Simulation summary

We ran GGA-PBEsol on orthorhombic HgZnSe2 [Cmmm] and found that its formation energy from the elements is -0.38 eV/atom.
When orthorhombic Sn2YLa [Amm2] is calculated with DFT-LDA, the calculated electronic band gap is 0.00 eV.